compound; space group; theory; result; experiment
BaSn3; P63/mmc; r2SCAN+rVV10; "crystal density 6.50 g/cm3; energy above the lowest-energy combination of other phases 4 meV per atom; energy of cohesion 3.70 eV per atom; electronic DOS g(EF) 0.40 per eV per atom"; -
orthorhombic SmCoGa₄; Cmcm; r2SCAN; "crystal density 7.89 g/cm3; energy above the lowest-energy combination of other phases 12 meV per atom; electronic DOS g(EF) 0.32 per eV per atom"; -
cubic MoC; Fm-3m; r2SCAN; "crystal density 8.65 g/cm3; energy of cohesion 6.46 eV per atom; electronic DOS g(EF) 0.582 per eV per atom"; density = 9.15 g/cm³ (fcc)
cubic MgRh₂S₄; Fd3̄m; r2SCAN; "crystal density 4.60 g/cm3; energy above the lowest-energy combination of other phases 33 meV per atom; energy of cohesion 4.38 eV per atom"; -
wurtzite BeO; P6₃mc; r2SCAN; "crystal density 3.03 g/cm3; energy above the lowest-energy combination of other phases -2964 meV per atom; energy of cohesion 6.30 eV per atom"; density = 3 g/cm³ (fiber), cohesive energy = 6.0403 eV per atom (hexagonal, 0 K)
RbSnBr3; Pnma; r2SCAN+rVV10; "crystal density 4.42 g/cm3; energy above the lowest-energy combination of other phases 5 meV per atom; energy of cohesion 3.08 eV per atom"; -
orthorhombic WNiB₂; Pnma; r2SCAN; "crystal density 12.07 g/cm3; energy above the lowest-energy combination of other phases 32 meV per atom; energy of cohesion 6.59 eV per atom; electronic DOS g(EF) 0.22 per eV per atom"; -
Sc12Ni6In; Im-3; r2SCAN; "crystal density 4.56 g/cm3; energy above the lowest-energy combination of other phases 13 meV per atom; energy of cohesion 4.52 eV per atom; electronic DOS g(EF) 0.88 per eV per atom"; -
monoclinic AuIn₃₁Te₁₆Se₃₂; Cm; r2SCAN+rVV10; "crystal density 5.16 g/cm3; energy above the lowest-energy combination of other phases 34 meV per atom; energy of cohesion 3.20 eV per atom; electronic DOS g(EF) 0.00 per eV per atom"; -
cubic Zn₇In₁₆AlO₃₂; P4̄3m; r2SCANh; "crystal density 6.68 g/cm3; energy above the lowest-energy combination of other phases 57 meV per atom"; -
monoclinic BiSc₃S₆; C2/c; r2SCAN+rVV10; "crystal density 3.88 g/cm3; energy above the lowest-energy combination of other phases 33 meV per atom; energy of cohesion 5.09 eV per atom"; -
tetragonal In₃GaP₄; I4̄2m; r2SCAN; "crystal density 4.60 g/cm3; energy of cohesion 3.35 eV per atom"; -